Calculated properties

Crystal & Space group & System & Method & Remark & Result \\
\hline
alpha-quartz SiO2 & P3221 & Tc on Si's site, net spin 3 μB at charge 0 and 4 μB at charge -1 & DD-r2SCAN & - & acceptor level (0/-) above Ev 6.29 eV; acceptor level (0/-) below Ec 4.29 eV \\
Cl/Ge(100) at a coverage of 3.1 nm⁻² (substrate initially bare with p(2×2) buckled dimers) & - & recoil ejection of GeCl from the surface, GeCl with 3 Ge-Ge bonds to the surface given 6.1 eV of translational energy straight out along the normal, its Ge starting 2.03 Å under the highest atom, single run in a 1.28 nm² cell at 0 K & r2SCAN molecular dynamics & - & rise in potential energy 185.32 fs into the simulation 4.65 eV; rise in potential energy 238.91 fs into the simulation 4.87 eV \\
Si(CH3)2 on the (101) face of Al/Cu-terminated θ-CuAl2 & - & - & RPBE//rev-vdW-DF2 & the same calculation in rev-vdW-DF2 missed its lab check & formation energy E_f with respect to gaseous CH4, SiH4 and H2 0.98 eV \\
Zn2SnO4 (P4122) with Ga replacing 6.25% of the Zn atoms, i.e. 1.5×10²¹ Ga atoms per cm³ & - & supercell with periodic neutral dopants, first shell 6 O, lattice vectors of the undoped host (r2SCAN), local symmetry 2 & r2SCAN & not checked against measurements; another form is close in energy, and other methods may prefer it & fractional change in the c lattice constant if the supercell were relaxed 0.285 %; in-plane lattice strain (⊥ c) on relaxing the cell 0.123 %; lattice strain Δa/a0 normalised by the number of dopant atoms per unit volume 1.15 Å³; calculated lattice-strain contribution to the doping-induced band gap change -0.025 eV \\
In-Ga-O in the amorphous phase (In:Ga at. ratio 1:5) & - & O atom (bonded to 1 In and 2 Ga; 3.28 Å from the defect) at an O vacancy (charge 0; the missing O was bonded to 3 Ga; nearest metals Ga at 1.7 Å, Ga at 2.2 Å, Ga at 2.2 Å, Ga at 3.4 Å and Ga at 3.5 Å) & r2SCAN & such values missed their lab check; a learned potential made the glass; includes a lasting rearrangement of the glass & C_Q (e²qQ/h) of ¹⁷O 4.77 MHz; asymmetry ηQ of the quadrupole coupling tensor 0.52 \\
step SiH4* + F* -> SiH3* + HF* on Si-terminated tetragonal MoSi2(112) at 16.9 F per nm² precoverage & - & 1.24 nm² surface supercell & optB88-vdW//rev-vdW-DF2 & not checked against measurements; the surface itself rearranges; the layer rearranges into a higher form than its reference, and a lower one may exist; the layer has a lower arrangement that the search missed; may include a further rebuilding of the surface & ΔrE for separately adsorbed species 1.13 eV \\
interstitial O2 molecule in a-InZnO with In:Zn = 1:1 & - & at a site beside a void where it rests at charge 0 as a triplet O2 molecule, with O bonded to In at 2.58 Å, and O bonded to Zn at 2.19 Å, Fermi level at the conduction band minimum, against O2 gas & HSE06 & a learned potential made the glass; not checked against measurements, and a related check on crystals missed; without dispersion; one site in one model; includes a lasting rearrangement of the glass & formation energy of the defect in the -1 charge state 1.06 eV \\
CHCHCH* fragmentation step giving C2H2* + CH* on an Pt(111) slab & - & - & non-spin-polarized r2SCAN+rVV10//rev-vdW-DF2 & the same calculation in rev-vdW-DF2 missed its lab check; these minima needn't be the lowest & forward Eb with the local minimum just ahead of the TS on the path as initial state 1.142 eV; reverse barrier from the local minimum just after the transition state 1.398 eV \\
amorphous multicomponent oxide with In, Ga and Zn cations in a mole ratio of 2:3:1 & - & Zn atom (bonded to 4 O; 3.89 Å from the defect) at an O vacancy (charge +2; the missing O was bonded to 1 In and 2 Ga; nearest metals Ga at 2.0 Å, In at 2.0 Å, Ga at 3.0 Å, Ga at 3.1 Å and Ga at 3.5 Å) & LAK on r2SCAN geometries & such values missed their lab check; a learned potential made the glass & nuclear quadrupole coupling constant C_Q of ⁶⁷Zn 24.9 MHz \\
zinc-blende GaAs & F-43m & interstitial Ir, charge +2, spin 1/2, about Cs symmetry, nucleus: Ga with 4 As at 2.46 to 2.47 Å, 4.14 Å from the atom with the most spin & r2SCAN on HSE06 geometries & rough, as it's sensitive to the k-mesh; the isotropic part lacks core polarization; in a test radical the isotropic part was over 25% off the all-electron value & isotropic hyperfine parameter a(⁶⁹Ga) 96.3 MHz; b(⁶⁹Ga) (axial hf term, A∥ = a + 2b) 6.52 MHz \\
hydroxyl-terminated β-Ga2O3(010), 5.8 terminal OH and 5.8 bridging OH per nm² & - & reaction O-H* + GaI3 → O-GaI2* + HI (first ligand exchange), surface cell area 1.37 nm² & r2SCAN+rVV10 & not checked against measurements & precursor-state adsorption energy before reaction (negative = bound) -1.78 eV; energy of the separated products relative to the separated reactants -1.05 eV; energy of reaction from isolated reactants to adsorbed products, before any product desorbs -1.10 eV; desorption energy of the gaseous product 0.06 eV \\
reaction SiH3CH3* → SiH2CH3* + H* on Si-terminated IrSi(011) (axes b < a < c) precovered with 4.4 PF3 per nm² & - & 1.57 nm² surface supercell & harmonic transition-state theory on RPBE//rev-vdW-DF2 & the reactant is unbound in this method, so this means little & lg(k_fwd/s⁻¹) at 200 °C 1.9; lg(k_fwd/s⁻¹) at 300 °C 3.4; lg(k_fwd/s⁻¹) at 400 °C 4.5 \\